Task: estimate the PBEsol on HSE06 geometries result for a Be_Al-Li_Al pair in aluminium nitride (charge -1, spin 1, about C1 symmetry, nucleus: Al with 4 N at 1.85 to 1.92 Å, 3.09 Å from the atom with the most spin) (remark: the sign means little, as η is near 1).
Answer: quadrupole coupling constant CQ(²⁷Al) 6.23 MHz

Task: estimate the r2SCAN on HSE06 geometries result for Ga on Al's site next to interstitial Cu in α-Al2O3 (R-3c) (charge 0, spin 1/2, about C3 symmetry, nucleus: Al with 6 O at 1.85 to 2.00 Å, 2.79 Å from the atom with the most spin, mean of 3 alike) (remark: this charge is never the stable one).
Answer: quadrupole coupling constant CQ(²⁷Al) -3.75 MHz and net spin within the atom's Voronoi cell -0.001 electrons